Formula	Space group	Method	Remark	Result
alpha-WO3	P4/ncc	r2SCAN+SOC	The undoped crystal's own electrons and holes change the coefficient by 10 μV/K or more up to 10¹⁸ per cm³ at 900 K, and the second set's often at heavier doping and lower temperature too. Those values hang on the gap, and on giving electrons and holes the same relaxation time. r2SCAN usually makes a gap too narrow. HSE06 gives these bands a gap of 2.33 eV	intrinsic σ/τ along the a axis at 900 K 0.0068 ×10¹⁸ per Ω m s; σ_c/τ (undoped, 900 K) 0.00080 ×10¹⁸ per Ω m s
TlSrVO4	P212121	r²SCAN	-	average vibrational frequency of the thallium atoms 57 cm-1; average vibrational frequency of the strontium atoms 123 cm-1; average vibrational frequency of the vanadium atoms 414 cm-1; average vibrational frequency of the oxygen atoms 388 cm-1